Computed values

Within MACE-MPA-0 (machine-learned potential), neutral Co on the Ni site in Rb2CoNi2S4 (space group #69) (36-atom cell, μ_i = μ_i(pure element)) is found to have a formation energy of 0.40 eV.
Within HSE06+D3, an atomically thin sheet of LiYI4 (space group #10) (2-layer) is found to have an EA of 3.77 eV.
Within r2SCAN+SOC, a neutral Mg-on-Au antisite in BaMgAuAg (space group R3m) (32-atom cell) is found to have a DOS within ~0.4 eV of E_F of 0.478 states/eV per atom.
A film, in (110) orientation, of PtAuGa2 (ca. 9 Å thick, in the ordered crystal's own setting) was studied in GGA-PBEsol, where its DOS within ~0.2 eV of E_F equals 0.343 states/eV per atom.
a V3Ru(110) slab (space group #225) (8.4 Å thick film) was studied in r²SCAN, where its average nearest-neighbor distance ⟨d_NN⟩ equals 2.509 Å, its slab thickness between the outermost nuclei equals 6.315 Å and its shortest interatomic distance equals 2.485 Å.
Within DFT-LDA, FeSeS (space group #198) (remark: doubtful) is found to have a hole eff. mass (directional harmonic avg.) of 2.000 mₑ.
Within HSE, Se substituting for O (site 1 of 3) in thortveitite-type Ca2As2O7 (space group C2/m) (1 in 21) (remark: doubtful: the cell's symmetry or starting geometry may have kept it from a lower structure) is found to have a ⟨d_NN⟩ (dopant site, 2-fold coordination) of 2.589 Å.
Within SevenNet-l3i5 (machine-learned potential), Ti-site Sn (next to 4 C and 2 N) in HfTi3C2N2 (space group #123) (substituted fraction x = 1/12) is found to have a substitutional energy of 5.27 eV.
Within LDA (VWN), LiNbO2 (space group P63/mmc) is found to have a computed largest spacing between adjacent energy levels near the Fermi level of 1.625 eV and a computed highest occupied to lowest unoccupied eigenvalue gap of 1.625 eV.
Within PBEsol+SOC, Rb2Cs2Au8As3P (space group #21) is found to have a computed E_g of 0.94 eV.
Within r²SCAN, GaAl2PSb2 (space group #156) is found to have a lattice parameter a of 4.209 Å and a c-axis length of 10.31 Å.
A film, in (001) orientation, of HfCoAl2 (ca. 13 Å thick, in the ordered crystal's own setting) was studied in DFT-LDA, where its workfunction equals 4.14 eV.
Ba3FeN3 (space group P63/m) was studied in DFT-LDA, where its DOS within ~0.4 eV of E_F equals 0.420 states/eV per atom and its largest single-site spin moment (m_max) equals 1.360 Bohr magnetons.
Within HSE12s, Nb8Al (space group Fmmm) is found to have a DOS within ~0.4 eV of E_F of 0.878 states/eV per atom.
The (110) surface of RuH (space group Fm-3m) (5.6 Å film) was studied in HSE, where its computed E_g equals 0.00 eV.
Within PBEsol+DMFT, the neutral Ni vacancy in NiAg2Al3 (space group #187) (24 atoms per supercell) is found to have a maximum PM-phase persistent d-shell moment of 0.036 Bohr magnetons and a maximum equal-time d-shell moment of 0.934 Bohr magnetons.
A film, in (001) orientation, of Mg2ZnO3 (parent-cubic {100} orientation, thickness of about 13 Å, with replacement of the outermost zinc by mercury) was studied in HLE17, where its E_vac − E_VBM equals 4.16 eV.
ZrTi3V2Si6 (space group Pm) was studied in rMS-RPBEl, where its DOS within ~0.4 eV of E_F equals 0.621 states/eV per atom.
Within DFT-LDA, As-site Si (site 1 of 3) in In8N3As5 (space group #25) (substituted fraction x = 1/10) (remark: doubtful: it includes the strain energy of another functional's geometry) is found to have a substitutional energy of 1.31 eV.
SrPd2Al (space group #194) was studied in GGA-PBEsol, where its softest optical mode frequency at q = 0 (negative if unstable) equals 46.02 1/cm.
Within GGA-PBEsol, Ca-site Sr in CaSc2Pt3 (space group #123) (substituted fraction x = 1/4) is found to have a substitutional energy of 0.46 eV.
Hg-site Zn in Ca2HgI4 (space group #166) (substituted fraction x = 1/4) was studied in HSE, where its computed largest spacing between adjacent energy levels near the Fermi level equals 2.685 eV and its computed highest occupied to lowest unoccupied eigenvalue gap equals 2.685 eV.
Within r²SCAN, a Ti3MoPt(001) slab (space group #63) (8.8 Å thick film) is found to have a workfunction of 4.44 eV.
Within GGA-PBEsol, a neutral Cd-on-Mg antisite in MgCd5S6 (space group P3m1) (48-atom cell, from the pure elements) is found to have a formation energy of 1.55 eV.
an YC(010) slab (space group #12) (8.7 Å thick film) was studied in r²SCAN, where its DOS within ~0.2 eV of E_F equals 0.733 states/eV per atom.
a Ta6Mo5Co(001) slab (space group #71) (6.7 Å thick film) was studied in optPBE-vdW, where its workfunction equals 4.94 eV.
TiTe2 (space group #186) was studied in rVV10, where its DOS within ~0.4 eV of E_F equals 0.551 states/eV per atom.
Within MACE-MPA-0 (machine-learned potential), HfTiV2O8 (space group Cmmm) is found to have a softest optical mode frequency at q = 0 (negative if unstable) of -107.8 1/cm.
Within GGA-PBEsol, Sc6P3Sb2Bi (space group C2/m) is found to have a DOS within ~0.4 eV of E_F of 0.356 states/eV per atom.
F-site O in α-cristobalite BeF2 (substituted fraction x = 1/16) was studied in r2SCAN+D3(BJ)-ATM, where its total spin moment per cell equals 1 Bohr magnetons and its largest single-site spin moment (m_max) equals 0.738 Bohr magnetons.
Within rVV10, SbSeCl (space group R-3m) is found to have an average electron effective mass of 0.22 mₑ.
Within PBE0-1/3, a neutral Mg-on-Cu antisite in MgH6Cu3O6Cl2 (space group P-3m1) (36-atom cell) (remark: doubtful) is found to have a computed largest spacing between adjacent energy levels near the Fermi level of 5.980 eV.